Calculated properties

According to r2SCAN meta-GGA, Pt$_3$W in No. 139 has a real dielectric function ε$_1$(633 nm) of 14 and an imaginary relative permittivity (2nk) at 633 nm of 28.
At the r2SCAN meta-GGA level, NiSe$_2$Zr$_6$ in No. 189 shows a real dielectric function ε$_1$(633 nm) of -0.85 and an imaginary relative permittivity (2nk) at 633 nm of 23.
At the r2SCAN meta-GGA level, NiPdTa in No. 63 shows a real dielectric function ε$_1$(633 nm) of 9.0 and an imaginary relative permittivity (2nk) at 633 nm of 23.
At the r2SCAN meta-GGA level, Co$_3$Ga$_{16}$Zr$_4$ in No. 123 shows a real dielectric function ε$_1$(633 nm) of 2.4 and an imaginary relative permittivity (2nk) at 633 nm of 26.